Calculated properties

| Formula | Symmetry | System | Functional | Remark | Result |
|---|---|---|---|---|---|
| SmCrO₃ | No. 62 | - | r²SCANh | 4f levels left out | energy gap at the r²SCANh level 3.87 eV; difference between the direct and fundamental band gaps (r2SCANh) 0.06 eV |
| Cs₂TiS₃ | No. 63 | - | DFT-r2SCAN | - | crystallographic density D_x 3.60 g/cc; E_hull (compound itself excluded from the hull) -67 meV per atom; E_coh per atom 4.12 eV/atom |
| HgCd₂O₃ | No. 166 | - | AFQMC on cohesion (with the RPA's size correction) | - | E_coh (AFQMC) 2.81 eV/atom; relative correlation contribution to the cohesive energy 62 % |
| LaTi2Ir2 | I4/mmm | - | DFT-r2SCAN | - | bulk modulus B 142 GPa |
| Cu2CdGeTe3Se | Cm | - | DFT-HSE06 | - | calculated minimum vertical gap between the valence and conduction bands 0.67 eV; calculated band gap with SOC 0.48 eV |
| KCaCl3 | Pm-3m | (310) surface | r²SCAN+rVV10 | perhaps lowered by a distortion | surface formation energy 0.33 J/m^2 |
| Ag₆VF₁₂ | No. 2 | - | r²SCANh | - | calculated minimum vertical gap between the valence and conduction bands 1.24 eV; crystallographic density D_x 5.49 g/cc; E_hull (compound itself excluded from the hull) 8 meV per atom |
| ScInS₃ | No. 36 | - | r²SCANh | - | calculated electronic band gap 2.77 eV |
| ScCrGe₂ | No. 55 | - | DFT-r2SCAN | - | crystallographic density D_x 6.02 g/cc; E_hull (compound itself excluded from the hull) -26 meV per atom; E_coh per atom 4.33 eV/atom; DOS at the Fermi level 0.37 per eV per atom |
| Sr₂BeN₂ | No. 139 | (001) slab | DFT-r2SCAN | - | surface formation energy 0.80 J/m^2 |
| MnZnGe | No. 129 | - | DFT-r2SCAN | - | crystallographic density D_x 6.87 g/cc; E_hull (compound itself excluded from the hull) 39 meV per atom; E_coh per atom 2.93 eV/atom; DOS at the Fermi level 0.48 per eV per atom |
| Ba₂OBr₂ | No. 72 | - | DFT-r2SCAN | - | net magnetization 0.00 μB/atom |